First-principles data

Task: estimate the vdW-DF-C09 result for As3Ba4F4PRu4 in I4mm (remark: doubtful: it includes the strain energy of another functional's geometry).
Answer: excess enthalpy over a mechanical mixture of P4/nmm BaRuPF and P4/nmm BaRuAsF -1.412 meV per atom